{"formula": "ruthenium monoaluminide (RuAl)", "sg": "P2_13", "case": "(001) facet, 9.5-Å-thick slab", "xc": "LDA", "mean distance to the nearest neighbour [Å]": 2.462, "distance between the film's outermost nuclei [Å]": 8.020, "shortest distance between two atoms [Å]": 2.428}